First-principles data

Within r2SCAN meta-GGA, CoPt2Ni3 (space group Pmmm) (external pressure of 4 GPa) is found to have an a-axis length of 2.624 angstrom, a length of lattice vector c of 7.880 angstrom, a calculated density of 14.21 g/cm3, a mean nearest-neighbour (NN) spacing of 2.493 angstrom and an average distance from the Co site to its 12 nearest neighbors of 2.530 angstrom.

Within SG4, Hg2SiS4 (space group I-42m) is found to have a C13 of 30.84 GPa, a C33 of 48.73 GPa, a C44 of 23.14 GPa, a Hill-averaged Poisson ratio of 0.313, a longitudinal acoustic velocity (polycrystalline average) of 3.118 km s⁻¹ and a polycrystalline transverse sound velocity of 1.625 km s⁻¹.

Within HSE06 hybrid DFT, Hf2Mo2C3 (space group R-3m) (remark: doubtful: it includes the strain energy of another functional's geometry) is found to have an E_form of -0.26 eV atom⁻¹.

Within r2SCAN meta-GGA, Ta2Ag3 (space group I4/mmm) (lattice fixed to that of Ta2Cu3) is found to have a mean nearest-neighbour (NN) spacing of 2.676 angstrom and an average distance from the Ag site to its 12 nearest neighbors of 2.711 angstrom.

HgAlInSe2Te2 (space group C2) was studied in r2SCAN meta-GGA, where its harmonic average of the effective mass of holes over crystal directions equals 0.287 mₑ.

Within DFT-LDA, Ti2Ag (space group I4/mmm) (-0.75% [001] uniaxial strain) is found to have a N(E) within ~0.2 eV of EF of 0.721 states/eV per atom and a mean magnitude of the group velocity on the Fermi surface of 3.192 10⁵ m/s.

MgFe2Pd9 (space group P4/mmm) was studied in MACE-MPA-0 (machine-learned potential), where its cell volume per atom equals 15.1 Å3/atom.

Within r2SCAN meta-GGA, Ta3Cu5 (space group P4/mmm) ((001) in-plane biaxial strain of +2.4%, no out-of-plane cell relaxation) is found to have a computed band gap Eg of 0.00 eV.

UAgSn (space group P63/mmc) was studied in HSE06 hybrid DFT (remark: doubtful: it includes the strain energy of another functional's geometry), where its E_form equals -0.26 eV atom⁻¹.

Within DFT (PBEsol), Mn3Co3Ni2 (space group Immm) (biaxial ε∥ = +1%, (100) plane) is found to have a N(E) within ~0.2 eV of EF of 1.105 states/eV per atom, a spin polarization P close to the Fermi level of 29.56 %, a maximum local spin moment of 2.692 Bohr magnetons, a strain-induced change in total energy of 0.739 meV/atom and a direction-averaged in-plane stress σip (positive for tension) of 1.071 GPa.

Ge2Bi2S5 (space group P-3m1) was studied in DFT-LDA, where its optical transition energy (median) equals 2.567 eV.

Within r2SCAN meta-GGA, Ru2AgSn4 (space group R-3m) is found to have a calculated density of 8.710 g/cm3, a mean nearest-neighbour (NN) spacing of 2.712 angstrom, an a-axis length of 4.256 angstrom, a length of lattice vector c of 28.61 angstrom and an average distance from the Ru site to its 8 nearest neighbors of 2.726 angstrom.

HfGeS4 (space group I41/a) was studied in SevenNet-l3i5 (machine-learned potential), where its cell volume per atom equals 19.7 Å3/atom.

KNi2Te2 (space group I4/mmm) was studied in r2SCAN meta-GGA, where its cell volume per atom equals 23.9 Å3/atom.

carbon diselenide (space group P-3m1) was studied in DFT-LDA, where its spectral reflectance at 589 nm equals 58.02 %, its index of refraction at 589 nm equals 2.697, its k (589 nm) equals 3.469, its index of refraction at 193 nm equals 0.501 and its k (193 nm) equals 2.333.

NaBaZrNbO6 (space group F-43m) was studied in HSE06@PBE, where its computed direct gap Eg,dir equals 4.257 eV.

Within DFT (PBEsol), RbFeO6I (space group P312) (remark: doubtful: two programs disagree under PBEsol) is found to have a cell volume per atom of 15.8 Å3/atom.

Within SG4, C6H4ClNO2 (space group P1) is found to have a computed direct gap Eg,dir of 3.225 eV.

Pb2YNbO6 (space group C2/m) (biaxial ε∥ = +2.4%, (001) plane) was studied in DFT (PBEsol), where its cell volume per atom equals 14.4 Å3/atom.

Within r2SCAN meta-GGA, ordered Ga0.625Al0.375P (space group Amm2) is found to have a cell volume per atom of 20.3 Å3/atom.

Within DFT (PBEsol), ZnGeO3 (space group R32) is found to have an E_form of -1.59 eV atom⁻¹.

Within DFT (PBEsol), Sr2Cu2SnSe5 (space group C2/m) is found to have a cell volume per atom of 23.0 Å3/atom.

Within DD-RSH-CAM, Nb2MoO8 (space group Cmm2) (external pressure of 2.5 GPa) is found to have a computed direct gap Eg,dir of 3.616 eV.

Within OFR2, RhNiZnGa (space group F-43m) is found to have a N(E) within ~0.2 eV of EF of 0.508 states/eV per atom and a mean magnitude of the group velocity on the Fermi surface of 4.515 10⁵ m/s.